Simulation summary

With r2SCAN+rVV10, we obtain for SiCl4 on hydroxylated w-ZnO(0001) with 5.6 bridge-bonded OH per nm² (molecular adsorption, coverage 0.92 nm⁻²) (remark: the slab has an unscreened polarization field; at best metastable, as a reacted form is lower in r2SCAN+rVV10; a bond of the surface opens) a total Bader charge summed over the adsorbate atoms, net of nuclear charge of 0.01 e and a ΔE_vac on adsorption of 1.86 eV. Calculations on the reaction MoH2Cp2* → MoH2(Cp)* + (Cp)* on Mo(321) with harmonic transition-state theory on RPBE//rev-vdW-DF2 (remark: the saddle has no imaginary mode on a rigid slab; it probably has a faster way to split) yield a decadic logarithm of the forward rate coefficient in s⁻¹ at 200 °C of 13.0, a decadic logarithm of the forward rate coefficient in s⁻¹ at 300 °C of 13.0, a decadic logarithm of the forward rate coefficient in s⁻¹ at 400 °C of 12.9, a log10 kb (s⁻¹ per site, unit coverages) at 300 °C of 0.1 and a log₁₀ of the surface reaction probability per collision from the gas phase at 300 °C of 0.0. With ωB97M-V/SMD//B3LYP-D4 with 12 explicit outer waters and a learned potential's vibrations, we obtain for the aqueous conversion of [CoF6]³⁻ (octahedral, singlet) to [CoF6]³⁻ (octahedral, quintet) (remark: not checked against measurements; unsure by about 10 kJ/mol; a species may have a lower form) a standard Gibbs free energy change at 25 °C of 8.0 kJ/mol. Calculations on reacted HCl (split into Cl (with no bond to the surface) and H (on O)) on hydroxyl-terminated α-Al2O3(0001) at a bridging OH coverage of 15.3 nm⁻² (surface concentration Γ = 0.73 nm⁻²) with r2SCAN on r2SCAN+rVV10 geometries (remark: other products may be lower) yield a change in the vacuum energy level from the adsorbate-free to the adsorbate-covered surface of 1.08 eV. Calculations on the band of the Hf-O stretch of O bonded to Hf and three In (mixed with the skeletal bend at In bonded to six O; one mode per cell) at the reacting site after the step O-H* + HfCl4 → O-HfCl3* + HCl on bixbyite In2O3(111) hydroxylated to 3.4 bridging OH groups per nm² (1.8 nm² surface cell) with PBEsol (remark: such values missed their lab check in r2SCAN+rVV10; the product may have lower forms) yield a vibrational frequency in the harmonic approximation of 673 1/cm. Calculations on a-InGaZnO (In:Ga:Zn = 2:2:1) (defect-free, melt-quenched sample 5) with LAK ΔSCF on r2SCAN geometries (remark: such values missed their lab check; a learned potential made the glass) yield a shift of the mean ΔBE (O 1s − In 3d) from its value in crystalline In2O3 of -0.01 eV, a change in the mean core-level separation Eb(O 1s) − Eb(Ga 2p) compared with the β-Ga2O3 crystal of -0.28 eV and a shift of the mean ΔBE (O 1s − Zn 2p) from its value in crystalline ZnO of -0.50 eV. Calculations on ZrO2 in the polar orthorhombic phase (space group Pca2_1, No. 29) with uncompensated V_O on 3.12% of O sites (monodomain (111) epilayer, biaxial strain ε∥ = -2%, Zr32O62 cell, longest lattice axis as 1, direction of P from the fluorite parent as 3) with r2SCAN+rVV10 (remark: not checked against measurements) yield an elastic stiffness coefficient c44 (Voigt notation) of 91 GPa, an elastic stiffness coefficient c55 (Voigt notation) of 102 GPa and an elastic stiffness coefficient c66 (Voigt notation) of 138 GPa. Calculations on Fe substituting for Al at the 180° domain wall on (11-20) in wurtzite AlN (armchair IDB, q = 0, 1 defect per 107 Å² of wall, rigid planar wall motion) with HSE06 on r2SCAN+rVV10 geometries (remark: not checked against measurements) yield a barrier to the wall stepping through the defect in the more favorable direction of 1.945 eV, an Eb (wall step through the defect, harder direction) of 1.945 eV, an overall migration barrier of the domain wall past the defect in the easier direction of 2.090 eV, an Ea for domain-wall motion past the defect (overall, hard direction) of 2.090 eV and a total barrier to moving the same area of domain wall with no defect present of 2.017 eV.